DFT results

[ωB97M-V/SMD//B3LYP-D4] reaction Si(OSiH3)3-OH + HF + H3PO4 (aq, Si-O cleavage, SiO2 cluster model), 3 further explicit waters, etchant at 1 mol/L, its parts already together, associative path (remark: this method missed its lab check): electronic energy of the reactant complex relative to the separated reactants = -44.5 kJ/mol, electronic energy of the first transition state relative to the separated reactants (Si-F forms and H transfer) = -16.8 kJ/mol, electronic energy of the first intermediate relative to the separated reactants (adduct) = -34.6 kJ/mol, electronic energy of the second transition state relative to the separated reactants (H transfer) = -31.2 kJ/mol, electronic energy of the second intermediate relative to the separated reactants (adduct) = -34.8 kJ/mol, electronic energy of the third transition state relative to the separated reactants (2 H transfers) = -25.3 kJ/mol
[ωB97M-V/SMD//B3LYP-D4] the aqueous cleavage of the Ge-Ge bond of Ge(GeH3)(OH)2-GeH3 (a cluster model of germanium) by HF with acetic acid, 3 further explicit waters, etchant at 1 mol/L, its parts already together, associative path (remark: this method missed its lab check): electronic energy of the reactant complex relative to the separated reactants = -49.6 kJ/mol, electronic energy of the first transition state relative to the separated reactants (Ge-F forms and 2 H transfers) = -2.5 kJ/mol, electronic energy of the first intermediate relative to the separated reactants (adduct) = -58.1 kJ/mol, electronic energy of the second transition state relative to the separated reactants (Ge-Ge breaks and H transfer) = 73.8 kJ/mol, electronic energy of the second intermediate relative to the separated reactants (with the bond broken and a new group on the center) = 61.9 kJ/mol, electronic energy of the third transition state relative to the separated reactants (2 H transfers) = 72.1 kJ/mol
[ωB97M-V/SMD//B3LYP-D4] aqueous cleavage of the Sn-O bond of Sn(OH)3-OZn(OH)(H2O)2 (a cluster model of an oxide of In, Ga, Zn or Sn, such as IGZO or ITO) by water, 3 further explicit waters, in pure water, hydrolysis (remark: this method missed its lab check; includes the metal's uptake of water; the metal may hold too few waters; forms with a further bridge, which can be much lower, were left out): electronic energy of the reactant complex relative to the separated reactants = -160.6 kJ/mol, electronic energy of the transition state relative to the separated reactants (Sn-O breaks) = -108.0 kJ/mol, electronic energy of the product complex relative to the separated reactants = -122.1 kJ/mol
[ωB97M-V/SMD//B3LYP-D4] the aqueous cleavage of the Ti-N bond of Ti(NH2)3-NHTi(NH2)3 (a cluster model of a nitrogen-rich nitride of Ti) by H2O2 (keeping its O-O bond), 3 further explicit waters, etchant at 1 mol/L, a path on which the metal first binds the new group (remark: this method missed its lab check; includes the metal's uptake of water; the metal may hold too few waters; forms with a further bridge, which can be much lower, were left out): electronic energy of the reactant complex relative to the separated reactants = -457.4 kJ/mol, electronic energy of the first transition state relative to the separated reactants (Ti-O forms and H transfer) = -449.7 kJ/mol, electronic energy of the first intermediate relative to the separated reactants (with the bond whole and a new group other than water on the metal) = -484.3 kJ/mol, electronic energy of the second transition state relative to the separated reactants (H transfer) = -463.8 kJ/mol, electronic energy of the second intermediate relative to the separated reactants (with the bond whole and a new group other than water on the metal) = -512.4 kJ/mol, electronic energy of the third transition state relative to the separated reactants (Ti-N breaks) = -479.5 kJ/mol
[ωB97M-V/SMD//B3LYP-D4] HF-induced splitting of GeF3-SnH3 (GeSn model cluster) at its Ge–Sn bond under aqueous conditions, 3 further explicit waters, etchant at 1 mol/L, associative path (remark: this method missed its lab check): electronic energy of the reactant complex relative to the separated reactants = -20.1 kJ/mol, electronic energy of the first intermediate relative to the separated reactants (adduct) = -22.3 kJ/mol, electronic energy of the second transition state relative to the separated reactants (Ge-F forms and H transfer) = 18.0 kJ/mol, electronic energy of the second intermediate relative to the separated reactants (adduct) = -8.3 kJ/mol, electronic energy of the third transition state relative to the separated reactants (Ge-Sn breaks) = 128.6 kJ/mol, electronic energy of the third intermediate relative to the separated reactants (with the bond broken and a new group on the center) = 112.9 kJ/mol
[ωB97M-V/SMD//B3LYP-D4] the aqueous cleavage of the Si-O bond of Si(OH)3-OSi(OH)3 (a cluster model of SiO2) by water (helped by HF), 3 further explicit waters, etchant at 1 mol/L, associative path (remark: this method missed its lab check): electronic energy of the reactant complex relative to the separated reactants = -64.5 kJ/mol, electronic energy of the first transition state relative to the separated reactants (Si-O forms and 2 H transfers) = 17.8 kJ/mol, electronic energy of the intermediate relative to the separated reactants (adduct) = -5.5 kJ/mol, electronic energy of the second transition state relative to the separated reactants (Si-O breaks and 2 H transfers) = 9.3 kJ/mol, electronic energy of the product complex relative to the separated reactants = -42.5 kJ/mol
[ωB97M-V/SMD//B3LYP-D4] the aqueous cleavage of the Ti-O bond of Ti(OH)3-OTi(OH)3 (a cluster model of TiO2) by HF2⁻ with NH4⁺, 3 further explicit waters, etchant at 1 mol/L, its parts already together, a path on which the metal first binds the new group (remark: this method missed its lab check; includes the metal's uptake of water; the metal may hold too few waters; forms with a further bridge, which can be much lower, were left out): electronic energy of the reactant complex relative to the separated reactants = -64.0 kJ/mol, electronic energy of the first transition state relative to the separated reactants (Ti-F forms) = -57.3 kJ/mol, electronic energy of the first intermediate relative to the separated reactants (with the bond whole and a new group other than water on the metal) = -107.4 kJ/mol, electronic energy of the second transition state relative to the separated reactants (Ti-F forms) = -94.9 kJ/mol, electronic energy of the second intermediate relative to the separated reactants (with the bond whole and a new group other than water on the metal) = -150.9 kJ/mol, electronic energy of the third transition state relative to the separated reactants (Ti-O breaks) = -91.8 kJ/mol
[ωB97M-V/SMD//B3LYP-D4] F⁻-induced rupture of the Si–Si bond in the model silicon cluster Si(OH)3-SiH3 in water with NH4⁺ present, 3 further explicit waters, etchant at 1 mol/L, its parts already together, associative path (remark: this method missed its lab check): electronic energy of the reactant complex relative to the separated reactants = -56.2 kJ/mol, electronic energy of the first transition state relative to the separated reactants (Si-F forms) = -25.4 kJ/mol, electronic energy of the first intermediate relative to the separated reactants (adduct) = -48.0 kJ/mol, electronic energy of the second transition state relative to the separated reactants (Si-Si breaks) = -10.5 kJ/mol, electronic energy of the second intermediate relative to the separated reactants (with the bond broken and a new group on the center) = -32.5 kJ/mol, electronic energy of the third transition state relative to the separated reactants (H transfer) = -22.6 kJ/mol